DFT-r2SCAN gives monoclinic MoTeO₆ (Pc, monoclinic) a magnetic moment of 0.00 μB/atom. DFT-r2SCAN predicts that orthorhombic ordered Ba₀.₅Sr₀.₅Cu (Pmmn, orthorhombic) has a magnetic moment of 0.00 μB/atom. DFT-r2SCAN gives monoclinic LaNb₃O₉ (C2/m, monoclinic) a magnetic moment of 0.00 μB/atom. DFT-r2SCAN gives tetragonal MoFe₆As₄ (I4mm, tetragonal) a magnetic moment of 0.00 μB/atom. HSE06+D3 gives monoclinic NbW₂S₅Cl (Pm, monoclinic) a magnetic moment of 0.00 μB/atom. r²SCAN+rVV10 gives monoclinic Pb₃Zr₂TiO₁₂ (P2/c, monoclinic) a magnetic moment of 0.00 μB/atom. DFT-PBEsol gives orthorhombic Ti₇In₂Ga₂B₈ (Pmn2₁, orthorhombic) a magnetic moment of 0.00 μB/atom. DFT-r2SCAN gives cubic Y₄AlSe₃ (Pm3̄m, cubic) a magnetic moment of 0.00 μB/atom. DFT-r2SCAN predicts that rhombohedral Zr₆Hg₂C₅ (R3̄m, rhombohedral) has a magnetic moment of 0.00 μB/atom. r²SCANh gives tetragonal Ca₄ZnO₅ (I4, tetragonal) a magnetic moment of 0.00 μB/atom. DFT-r2SCAN predicts that tetragonal Lu₃NiRh₂ (P4/mmm, tetragonal) has a magnetic moment of 0.00 μB/atom. r²SCANh predicts that triclinic Ag₁₆BiAl₇B₈Se₃₂ (P1, triclinic) has a magnetic moment of 0.00 μB/atom. DFT-r2SCAN predicts that orthorhombic Mg₂ZrNi (Cmcm, orthorhombic) has a magnetic moment of 0.00 μB/atom. DFT-r2SCAN predicts that orthorhombic Li₂CdSnS₄ (Pmn2₁, orthorhombic) has a magnetic moment of 0.00 μB/atom. DFT-r2SCAN predicts that monoclinic SrYCu₄ (C2/m, monoclinic) has a magnetic moment of 0.00 μB/atom. r²SCAN+rVV10 gives hexagonal LaTa₃Se₆ (P6₃/mcm, hexagonal) a magnetic moment of 0.00 μB/atom. DFT-r2SCAN predicts that Pt8Be (I4/mmm) has a magnetic moment of 0.00 μB/atom. DFT-r2SCAN gives triclinic Ir₅Si₄ (P1̄, triclinic) a magnetic moment of 0.00 μB/atom. r²SCAN+rVV10 gives NaAlSnP2 (P3m1) a magnetic moment of 0.00 μB/atom. DFT-r2SCAN gives monoclinic SrCaBiTaO₆ (P2₁, monoclinic) a magnetic moment of 0.00 μB/atom. r²SCAN+D4 predicts that rhombohedral RbCr₂Te₄ (R3̄m, rhombohedral) has a magnetic moment of 0.00 μB/atom. DFT-r2SCAN gives monoclinic V₂O₃ (P2/c, monoclinic) a magnetic moment of 0.00 μB/atom. DFT-r2SCAN gives trigonal Ni₄CoTe₈ (P3̄m1, trigonal) (remark: the magnetic order is undecided) a magnetic moment of 0.00 μB/atom. r²SCAN+rVV10 predicts that trigonal Sb₅AsTe₃ (P3m1, trigonal) has a magnetic moment of 0.00 μB/atom.